DFT results

crystal & theory & remark & d_min(adatom–Ti) at the saddle point of the lowest-energy hopping path [Å] & adatom height at the transition state of the easiest hop, relative to the clean surface's outermost atom [Å] & unsigned Hirshfeld spin moment of the adatom in the transition state for the easiest hop [Bohr magnetons] \\
\hline
a single Al adatom on Ti(0001) under 3% of biaxial compression & GGA-PBEsol & probably depends on the cell's size; the program warned about an electronic state; the clean slab's structure differs between functionals & 2.60 & 1.63 & 0.00 \\